First-principles data

[PBEsol on rescaled r2SCAN geometries] intermetallic PtAl (space group P213), freestanding 2.19 nm thick membrane with (100) surface orientation, made, 18 atomic layers, both faces Al/Pt-terminated and cut 0.92 Å above the next Al/Pt layer: density of states at the Fermi level = 0.146 states/(eV atom)
[ωB97M(2)//PBE0-D3(BJ)] the gas-phase reaction InCl2(NSi2H6) → InCl2 + NSi2H6, NSi2H6: disilylamido (remark: not checked against measurements): bond dissociation enthalpy at 298 K = 325.4 kJ/mol
[binary-encounter-Bethe (BEB) theory on Hartree-Fock orbitals with an ωB97M-V threshold] gaseous SiCl3(SH), name: trichloro(sulfanyl)silane (remark: not checked against measurements): total electron-impact ionization cross section at 12 eV = 0.238 Å², total electron-impact ionization cross section at 15 eV = 1.56 Å², total electron-impact ionization cross section at 20 eV = 5.23 Å², total electron-impact ionization cross section at 30 eV = 10.3 Å², total electron-impact ionization cross section at 50 eV = 14.2 Å², total electron-impact ionization cross section at 70 eV = 14.9 Å²
[HISS] baddeleyite-type hafnium oxide, lutetium-on-hafnium substitution (Lu_Hf), net spin 2 μB at charge +1 and 1 μB at charge 0 (remark: the same atoms are lower as another defect; such values missed their lab check): vertical emission energy if radiative (electron capture at charge +1) = 4.50 eV
[HSE06 on r2SCAN geometries] In-Ga-Zn oxide (amorphous, 5:1:6 metal atomic ratio), O atom (neighbours Ga at 1.88 Å (which has 5 O), Zn at 2.00 Å (4 O), In at 2.12 Å (6 O); 2.57 Å from the defect) at an O vacancy holding two H (charge +1; as two H on metals; the missing O was bonded to 4 Zn; nearest metals Zn at 1.8 Å, Zn at 1.9 Å, Zn at 1.9 Å, Zn at 2.1 Å and Ga at 3.5 Å) (remark: a learned potential made the glass; the structure isn't a minimum in HSE06; this form is never the stable one in HSE06): net s spin on the atom (in its PAW sphere) = 0.002 electrons, net p spin on the atom (in its PAW sphere) = 0.055 electrons
[r2SCAN+rVV10 + transition-state theory with a kT/h prefactor] two-Si-backed N dangling-bond trap near the Si4O5N2-on-Si(001) interface, 3.7 Å into the amorphous Si4O5N2 from interface 2, total charge 0, reaction: N-H + H′2 → N-H′ + HH′ (remark: one path at one site in one model; not checked against measurements): log10 of the zero-point-corrected forward rate per second (at 125 °C) = -27.7, log10 of the zero-point-corrected forward rate per second (at 400 °C) = -10.9, log10 of the zero-point-corrected reverse rate per second (at 125 °C) = -25.6, log10 of the zero-point-corrected reverse rate per second (at 400 °C) = -9.6
[r2SCAN on r2SCAN+rVV10 geometries] Si36N22C28H54 model of a-SiCN:H at 39 at% H, reaction Si-CH3 + H2S → Si-SH + CH4 of one molecule with one Si-CH3 bond, at one 1.88 Å bond picked for a low transition state, with the attacked Si bonded to 1 N and 3 C, and the leaving C to 3 H and 1 Si at angles of 106°, 112° and 116° to the bond (remark: not checked against measurements; the glass is a bond-switching model): energy of the molecule beside the bond before it reacts (relative to the free gas and the empty glass) = -0.10 eV
[CCSD(T)//ωB97X-D3(BJ)] gas-phase dissociative ionization e⁻ + SeCl(NEtMe) → SeCl + NEtMe⁺ (rearranged) + 2 e⁻ (remark: not checked against measurements): thermochemical threshold energy at 0 K = 7.61 eV
[PBEsol ΔSCF on r2SCAN+rVV10 geometries] clean Ru(0001), F atom (bonded to C; one of 3 alike) of intact adsorbed CF3, coverage 0.99 per nm² (remark: not checked against measurements): core-level F 1s binding-energy shift (relative to F bonded to H in gaseous HF, after adding the adsorbate-free surface's work function) = -3.31 eV
[ωB97M-V//r2SCAN+rVV10] amorphous SiO2 film surface with an areal OH density of 4.1/nm², bis(ethylcyclopentadienyl)ruthenium adsorbed on a full inhibitor layer of tris(dimethylamino)(methyl)silane (bound by SiMe(NMe2)3 + H* → SiC5H15N2* + C2H7N; 1.4 per nm²), less one molecule per cell,, 1.45 nm² cell (remark: not checked against measurements; one patch of a glass that a learned potential made; the slab has a lower form): molecular adsorption energy (negative if bound) = -1.25 eV
[r2SCAN+rVV10] BPSG with an atomic ratio B:P:Si = 3:2:14 (modeled as Si28B6P4O75), reaction B-O + H2O → B-OH + H-O of one molecule with one B-O bond, at one 1.36 Å bond picked for a low product, with the attacked B bonded to 3 O, and the leaving O to 1 B and 1 Si at an angle of 149° to the bond, in the product (remark: the glass is a bond-switching model; other bonds change too): Bader charge of the attacked B = 2.42 e, Bader charge of the leaving O = -1.48 e, Bader charge of the molecule's O = -1.44 e, Bader charge of the transferred H = 0.67 e
[GGA-PBEsol] rutile TiO2 with 2 Ti replaced by Al and 1 oxygen vacancy in a supercell of 8 formula units, lowest arrangement found, (110) film clamped to the lattice of RuO2, space group Cm (remark: not checked against measurements): strain energy relative to the stress-free cell = 62.0 meV per formula unit, mean in-plane stress (positive if tensile) = 5.5 GPa, strain imposed on the film's plane through the basal lattice constant (positive if tensile) = -1.80 %, strain imposed on the film's plane through lattice constant c (positive if tensile) = 4.96 %
[r2SCAN-D4//ωB97X-D3(BJ)] gas-phase dissociative ionization e⁻ + InMe(tBu) → InMe + tBu⁺ + 2 e⁻ (remark: not checked against measurements): thermochemical threshold energy at 0 K = 7.38 eV
[rev-vdW-DF2] P* on Al/Rh-terminated RhAl(110), 1.3 P atoms/nm², most stable site: largest displacement of a host atom = 0.22 Å, strain energy of the host lattice = 0.27 eV
[LAK on r2SCAN geometries] a-InGaZnO4 (low density, 4.75 g/cc), O atom (bonded to 1 In, 1 Ga and 1 Zn; 3.08 Å from the defect) at an O vacancy holding one H (charge +1; as H on metal; the missing O was bonded to 2 In and 1 Ga; nearest metals Ga at 1.8 Å, In at 2.3 Å, In at 2.7 Å, Zn at 3.2 Å and In at 3.5 Å) (remark: such values missed their lab check; a learned potential made the glass): quadrupole coupling C_Q of ¹⁷O = 5.40 MHz
[r2SCAN-D4//ωB97X-D3(BJ)] the gas-phase reaction Ru(C2H5)Cp(CO)2 + Si(NH2)4 → Ru(NHSi(NH2)3)(C2H5)(CO)2 + CpH, second reactant: a molecular model of an amino group; surface modeled: silicon nitride (remark: not checked against measurements; the saddle lies below the separated products; another of the model's groups binds in the highest saddle, which may lie too low): activation enthalpy at 298 K (from separated reactants, singlet path) = 67.0 kJ/mol
[r2SCAN+rVV10] a shorted capacitor of polar (Pca21) Hf0.5Zr0.5O2 (001) between Ta(001) electrodes, 8 cation planes thick, ordered alloy, bcc Ta strained to fit the film, abrupt single-domain model, polarization counted from cubic fluorite (remark: not checked against measurements): out-of-plane polarization in the film's middle as a share of the bulk's = 95 %
[LAK on r2SCAN geometries] amorphous Ga-Zn oxide (Ga:Zn = 2:1), Ga atom (bonded to 5 O; 3.25 Å from the defect) at an O vacancy holding one H (charge +1; as H on metal; the missing O was bonded to 3 Ga; nearest metals Ga at 1.9 Å, Ga at 2.4 Å, Ga at 2.6 Å, Ga at 3.0 Å and Zn at 3.3 Å) (remark: such values missed their lab check; a learned potential made the glass; includes a lasting rearrangement of the glass): quadrupole coupling C_Q of ⁷¹Ga = -9.5 MHz
[r2SCAN+rVV10] one Nb atom on free-standing graphene with a four-atom hole (one C and its three neighbours) (remark: not checked against measurements; the atom falls into the opening, which then holds it; a hop in from further out wasn't calculated; leaving the opening costs more): barrier to pass through the sheet from where it lands = 0.00 eV
[ωB97M(2)//PBE0-D3(BJ)] gas-phase reaction Ge(nBu)Cl3 → GeHCl3 + C4H8, C4H8: 1-butene (remark: not checked against measurements): reaction enthalpy at 298 K = 137.8 kJ/mol
[transition-state theory with Eckart tunneling on r2SCAN-D4//ωB97X-D3(BJ)] gas-phase ligand exchange between TiCl4 and SiH2I2 to form TiCl3I and SiH2ClI (remark: not checked against measurements): log10 of the rate constant in cm³ molecule⁻¹ s⁻¹ (100 °C, high-pressure limit) = -29.0, log10 of the rate constant in cm³ molecule⁻¹ s⁻¹ (200 °C, high-pressure limit) = -26.0, log10 of the rate constant in cm³ molecule⁻¹ s⁻¹ (300 °C, high-pressure limit) = -24.0, log10 of the rate constant in cm³ molecule⁻¹ s⁻¹ (400 °C, high-pressure limit) = -22.6
[RPBE//rev-vdW-DF2] elementary step HF* → F* + H* on the Si-terminated (011) facet of PtSi (indexed in the cell with b < a < c) (remark: not checked against measurements): reaction energy (each species adsorbed separately) = -2.17 eV
[GGA-PBEsol] H-covered Si(110) surface, band of the Si-H stretch of SiH bonded to Ge and two Si (2 modes per cell) at the reacting site before the step H* + H* → H2(g) (at two bonded surface atoms (Si-H and Ge-H)), 1.3 nm² cell: harmonic wavenumber (intensity-weighted mean) = 2088 cm-1
[rev-vdW-DF2] one Ta atom filling a single Ti vacancy 1.0 Å beneath the Si-terminated (111) facet of TiSi2 (C54), axes a < b < c (remark: this method missed its lab check on pure metals; the clean surface is partly reconstructed): substitution energy (Ta taken from solid Ta, Ti returned to solid Ti) = 0.50 eV, segregation energy (from the like site 4.7 Å deep, negative if this site is favored) = 0.18 eV